DFT results

bcc Mo(001) surface, 6.3 Å slab by DFT-PBE → work function 3.84 eV [lab value: work function = 4.5 eV (single crystal, (001) face, thermionic emission)]
cobalt manganese nitride (CoMnN2) [R3m], (11-20) surface, 8.9 Å slab by DFT-PBEsol (remark: doubtful) → work function 5.25 eV
TaNbSe8 [P422], (110) surface, 8.3 Å film by DFT-PBEsol → work function 4.05 eV
2H-Au(10-10) surface, 20.2 Å slab by DFT-PBE → work function 5.22 eV [lab value: Au (Fm-3m): work function = 5.1 eV (approximate value)]
TiTaSiGe(100) surface [Pmmn], 5.4 Å slab by DFT-r2SCAN → work function 4.25 eV
niobium sulfide (NbS2) [P-3m1], two-dimensional crystal, 4-layer slab by PBE+D2 → work function 5.40 eV
delta-WN [P-6m2], (11-20) surface, 7.2 Å film by DFT-PBE → work function 4.48 eV [lab value: WN (phase not stated): work function = 5 eV]
L10 NiZn(110) surface [P4/mmm], 5.8 Å slab by DFT-PBE → work function 4.52 eV
Sn2SiC(11-20) surface [R3m], 7.7 Å slab by DFT-PBE → work function 4.28 eV
W2Mo [C2/m], (100) surface, 9.5 Å film by DFT-r2SCAN → work function 4.00 eV
manganese cobalt boride (MnCoB4) [Pmm2], (110) surface, 4.7 Å slab by DFT-PBEsol (remark: doubtful) → work function 5.20 eV
ordered W0.5Mo0.5O2(100) surface [Cmmm], 13.9 Å slab by PW91 → work function 5.42 eV